- CdMg2S3SeZn (No. 6): PBEsol electron band mass 0.19 m₀
- BaMgO2 (P4/nmm): vdW-DF3-opt2 electron band mass 0.51 m₀
- Li2O (No. 225), uniaxial strain ∥ [111]: +4.5%, transverse dimensions constant: PBEsol electron band mass 0.52 m₀
- ordered Rb0.5K0.5H (No. 160): LMBJ electron band mass 0.64 m₀